Calculated properties

Q: What does transition-state theory on ωB97M-V//r²SCAN+rVV10 give for the reaction O-H* + Ru(EtCp)(NC4H4) → O-Ru(NC4H4)* + EtCpH (Ru(EtCp)(NC4H4) = (ethylcyclopentadienyl)(pyrrolyl)ruthenium) on amorphous SiO2 with 4.1 OH per nm² (1.45 nm² cell, gas at 10 Pa) (remark: r2SCAN+rVV10 missed its lab check on sticking probabilities; a lower path may exist; one patch of a glass that a learned potential made; the adsorbed and transition states count from slightly different forms of the surface; the reference surface relaxed to a lower form; the slab has a lower form; with estimated vibrations)?
A: The log10 of the rate constant of the reaction from the adsorbed state in s⁻¹ (250 °C) is -7.2.